TeSeO4 (Ima2) / DFT-PBEsol / lowest photon energy hν with α ≥ 10 μm⁻¹: 2.920 eV / reflectivity at 589 nm: 18.48 % / real part of the complex refractive index at 589 nm: 2.508 / extinction coefficient κ (λ = 589 nm): 0.000 / real part of the complex refractive index at 193 nm: 1.955 / extinction coefficient κ (λ = 193 nm): 1.362
K2Li2TiS4 (P1) / DFT-PBEsol / lowest photon energy hν with α ≥ 10 μm⁻¹: 2.445 eV / reflectivity at 589 nm: 20.07 % / real part of the complex refractive index at 589 nm: 2.581 / extinction coefficient κ (λ = 589 nm): 0.304 / real part of the complex refractive index at 193 nm: 1.689 / extinction coefficient κ (λ = 193 nm): 1.221
SrTaNO2 (Ima2) / SOGGA11-X / lowest photon energy hν with α ≥ 10 μm⁻¹: 3.593 eV / reflectivity at 589 nm: 16.23 % / real part of the complex refractive index at 589 nm: 2.349 / extinction coefficient κ (λ = 589 nm): 0.000 / real part of the complex refractive index at 193 nm: 2.516 / extinction coefficient κ (λ = 193 nm): 0.896
RhPSe (P213) / HSE03 / lowest photon energy hν with α ≥ 10 μm⁻¹: 2.201 eV / reflectivity at 589 nm: 47.28 % / real part of the complex refractive index at 589 nm: 5.392 / extinction coefficient κ (λ = 589 nm): 0.229 / real part of the complex refractive index at 193 nm: 1.667 / extinction coefficient κ (λ = 193 nm): 2.572
IrAsTe (P213) / MS2 / lowest photon energy hν with α ≥ 10 μm⁻¹: 1.845 eV / reflectivity at 589 nm: 49.89 % / real part of the complex refractive index at 589 nm: 5.611 / extinction coefficient κ (λ = 589 nm): 1.041 / real part of the complex refractive index at 193 nm: 1.433 / extinction coefficient κ (λ = 193 nm): 2.691
AuAgS4 (P2/c) / DFT-HSE06 / lowest photon energy hν with α ≥ 10 μm⁻¹: 1.823 eV / reflectivity at 589 nm: 38.33 % / real part of the complex refractive index at 589 nm: 3.720 / extinction coefficient κ (λ = 589 nm): 1.361 / real part of the complex refractive index at 193 nm: 2.236 / extinction coefficient κ (λ = 193 nm): 1.331
Lu4Zr3TiO14 (R-3m) / DFT-r2SCAN / lowest photon energy hν with α ≥ 10 μm⁻¹: 3.994 eV / reflectivity at 589 nm: 14.58 % / real part of the complex refractive index at 589 nm: 2.235 / extinction coefficient κ (λ = 589 nm): 0.000 / real part of the complex refractive index at 193 nm: 2.491 / extinction coefficient κ (λ = 193 nm): 0.815
RuAl3 (P42/mnm) / B1WC / lowest photon energy hν with α ≥ 10 μm⁻¹: 1.730 eV / reflectivity at 589 nm: 42.28 % / real part of the complex refractive index at 589 nm: 4.495 / extinction coefficient κ (λ = 589 nm): 0.980 / real part of the complex refractive index at 193 nm: 1.719 / extinction coefficient κ (λ = 193 nm): 2.851
ordered SrTe2.5Se0.5 (Cmm2) / DFT-HSE06 / lowest photon energy hν with α ≥ 10 μm⁻¹: 2.145 eV / reflectivity at 589 nm: 35.48 % / real part of the complex refractive index at 589 nm: 3.894 / extinction coefficient κ (λ = 589 nm): 0.433 / real part of the complex refractive index at 193 nm: 1.680 / extinction coefficient κ (λ = 193 nm): 1.900
Ag2SiS3 (Cmc21) / evGW0@r2SCAN / lowest photon energy hν with α ≥ 10 μm⁻¹: 3.545 eV / reflectivity at 589 nm: 18.72 % / real part of the complex refractive index at 589 nm: 2.525 / extinction coefficient κ (λ = 589 nm): 0.000 / real part of the complex refractive index at 193 nm: 2.572 / extinction coefficient κ (λ = 193 nm): 1.464
In5Sb3S3 (Pmm2) / DFT-HSE06 / lowest photon energy hν with α ≥ 10 μm⁻¹: 2.264 eV / reflectivity at 589 nm: 27.97 % / real part of the complex refractive index at 589 nm: 3.204 / extinction coefficient κ (λ = 589 nm): 0.344 / real part of the complex refractive index at 193 nm: 1.464 / extinction coefficient κ (λ = 193 nm): 2.001
ordered Al1.5Ga2.5C3 (Pm) / DFT-r2SCAN (remark: doubtful: two programs disagree under PBEsol) / lowest photon energy hν with α ≥ 10 μm⁻¹: 3.062 eV
LiTiIrSn (F-43m) / mBJ / lowest photon energy hν with α ≥ 10 μm⁻¹: 1.603 eV / reflectivity at 589 nm: 56.96 % / real part of the complex refractive index at 589 nm: 5.840 / extinction coefficient κ (λ = 589 nm): 2.736 / real part of the complex refractive index at 193 nm: 1.800 / extinction coefficient κ (λ = 193 nm): 2.209
SnTeO5 (C2/c) / DFT-HSE06 / lowest photon energy hν with α ≥ 10 μm⁻¹: 4.339 eV / reflectivity at 589 nm: 8.505 % / real part of the complex refractive index at 589 nm: 1.823 / extinction coefficient κ (λ = 589 nm): 0.000 / real part of the complex refractive index at 193 nm: 1.641 / extinction coefficient κ (λ = 193 nm): 0.512
Na2Li2HfO4 (P-1) / DFT-PBEsol (remark: doubtful: it relaxed to a cell whose proportions differ from the given one's by over 8%) / lowest photon energy hν with α ≥ 10 μm⁻¹: 4.221 eV / reflectivity at 589 nm: 9.845 % / real part of the complex refractive index at 589 nm: 1.914 / extinction coefficient κ (λ = 589 nm): 0.000 / real part of the complex refractive index at 193 nm: 2.287 / extinction coefficient κ (λ = 193 nm): 0.829
Ca2LaRuO6 (R-3) / DFT-PBEsol / lowest photon energy hν with α ≥ 10 μm⁻¹: 1.862 eV / reflectivity at 589 nm: 29.74 % / real part of the complex refractive index at 589 nm: 3.134 / extinction coefficient κ (λ = 589 nm): 0.867 / real part of the complex refractive index at 193 nm: 2.318 / extinction coefficient κ (λ = 193 nm): 1.345
Ca2Pb4Te3Se3 (Pmmm) / N12-SX / lowest photon energy hν with α ≥ 10 μm⁻¹: 2.127 eV / reflectivity at 589 nm: 41.99 % / real part of the complex refractive index at 589 nm: 4.641 / extinction coefficient κ (λ = 589 nm): 0.421 / real part of the complex refractive index at 193 nm: 0.947 / extinction coefficient κ (λ = 193 nm): 2.019
Au2GeO3 (Cc) / DFT-PBEsol / lowest photon energy hν with α ≥ 10 μm⁻¹: 2.461 eV / reflectivity at 589 nm: 23.88 % / real part of the complex refractive index at 589 nm: 2.884 / extinction coefficient κ (λ = 589 nm): 0.263 / real part of the complex refractive index at 193 nm: 1.756 / extinction coefficient κ (λ = 193 nm): 1.215
YCuW2O8 (P-1) / DFT-HSE06 / lowest photon energy hν with α ≥ 10 μm⁻¹: 2.820 eV / reflectivity at 589 nm: 17.68 % / real part of the complex refractive index at 589 nm: 2.451 / extinction coefficient κ (λ = 589 nm): 0.000 / real part of the complex refractive index at 193 nm: 2.580 / extinction coefficient κ (λ = 193 nm): 1.371
BaTiP2O8 (P-3) / DFT-r2SCAN / lowest photon energy hν with α ≥ 10 μm⁻¹: 3.550 eV / reflectivity at 589 nm: 10.55 % / real part of the complex refractive index at 589 nm: 1.962 / extinction coefficient κ (λ = 589 nm): 0.000 / real part of the complex refractive index at 193 nm: 1.654 / extinction coefficient κ (λ = 193 nm): 0.537
Li10CuAgO8 (C2/m) / DFT-PBEsol / lowest photon energy hν with α ≥ 10 μm⁻¹: 1.808 eV / reflectivity at 589 nm: 27.30 % / real part of the complex refractive index at 589 nm: 2.794 / extinction coefficient κ (λ = 589 nm): 0.989 / real part of the complex refractive index at 193 nm: 1.455 / extinction coefficient κ (λ = 193 nm): 0.696
Al6N5P (R3) / DFT-r2SCAN / lowest photon energy hν with α ≥ 10 μm⁻¹: 4.560 eV / reflectivity at 589 nm: 16.16 % / real part of the complex refractive index at 589 nm: 2.345 / extinction coefficient κ (λ = 589 nm): 0.000 / real part of the complex refractive index at 193 nm: 2.900 / extinction coefficient κ (λ = 193 nm): 1.033
WO3 (R-3c) / SCAN+rVV10 / lowest photon energy hν with α ≥ 10 μm⁻¹: 2.071 eV / reflectivity at 589 nm: 34.75 % / real part of the complex refractive index at 589 nm: 3.783 / extinction coefficient κ (λ = 589 nm): 0.561 / real part of the complex refractive index at 193 nm: 1.087 / extinction coefficient κ (λ = 193 nm): 1.276 [experiment: WO3 (P21/c): refractive index 2.3]
Cu2ZnGeS2Te2 (P1) / DFT-HSE06 / lowest photon energy hν with α ≥ 10 μm⁻¹: 1.795 eV / reflectivity at 589 nm: 32.70 % / real part of the complex refractive index at 589 nm: 3.412 / extinction coefficient κ (λ = 589 nm): 0.901 / real part of the complex refractive index at 193 nm: 2.128 / extinction coefficient κ (λ = 193 nm): 1.934
Sc2CrO6 (I-42m) / evGW0@PBEsol / lowest photon energy hν with α ≥ 10 μm⁻¹: 4.889 eV / reflectivity at 589 nm: 14.00 % / real part of the complex refractive index at 589 nm: 2.196 / extinction coefficient κ (λ = 589 nm): 0.000 / real part of the complex refractive index at 193 nm: 2.463 / extinction coefficient κ (λ = 193 nm): 0.931
La2Bi2O4I3Br (I4mm) / rev-vdW-DF2 / lowest photon energy hν with α ≥ 10 μm⁻¹: 3.015 eV / reflectivity at 589 nm: 24.09 % / real part of the complex refractive index at 589 nm: 2.921 / extinction coefficient κ (λ = 589 nm): 0.128 / real part of the complex refractive index at 193 nm: 1.669 / extinction coefficient κ (λ = 193 nm): 1.501
SiN (Pnnm) / SCAN / lowest photon energy hν with α ≥ 10 μm⁻¹: 3.631 eV / reflectivity at 589 nm: 15.63 % / real part of the complex refractive index at 589 nm: 2.308 / extinction coefficient κ (λ = 589 nm): 0.000 / real part of the complex refractive index at 193 nm: 2.182 / extinction coefficient κ (λ = 193 nm): 0.766 [experiment: SiN (phase not stated): refractive index 2.2 (at 1550 nm, LPCVD film, nominal composition)]
LiTiRhPb (F-43m) / DFT-PBEsol / lowest photon energy hν with α ≥ 10 μm⁻¹: 1.374 eV / reflectivity at 589 nm: 60.10 % / real part of the complex refractive index at 589 nm: 3.908 / extinction coefficient κ (λ = 589 nm): 3.884 / real part of the complex refractive index at 193 nm: 1.290 / extinction coefficient κ (λ = 193 nm): 2.155
Ge2O3 (R-3) / rev-vdW-DF2 / lowest photon energy hν with α ≥ 10 μm⁻¹: 3.500 eV / reflectivity at 589 nm: 15.12 % / real part of the complex refractive index at 589 nm: 2.273 / extinction coefficient κ (λ = 589 nm): 0.000 / real part of the complex refractive index at 193 nm: 1.910 / extinction coefficient κ (λ = 193 nm): 0.836
ZnCd7SeTe7 (Pmm2) / DFT-r2SCAN / lowest photon energy hν with α ≥ 10 μm⁻¹: 2.481 eV / reflectivity at 589 nm: 25.83 % / real part of the complex refractive index at 589 nm: 3.046 / real part of the complex refractive index at 193 nm: 1.779
ordered MgSb0.5As1.5 (Cmc21) / LAK / lowest photon energy hν with α ≥ 10 μm⁻¹: 1.691 eV / reflectivity at 589 nm: 31.57 % / real part of the complex refractive index at 589 nm: 3.277 / extinction coefficient κ (λ = 589 nm): 0.928 / real part of the complex refractive index at 193 nm: 1.602 / extinction coefficient κ (λ = 193 nm): 2.218
BaSrAgSb (F-43m) / revPBE0 / lowest photon energy hν with α ≥ 10 μm⁻¹: 1.409 eV / reflectivity at 589 nm: 73.14 % / real part of the complex refractive index at 589 nm: 0.834 / extinction coefficient κ (λ = 589 nm): 3.009 / real part of the complex refractive index at 193 nm: 1.285 / extinction coefficient κ (λ = 193 nm): 2.067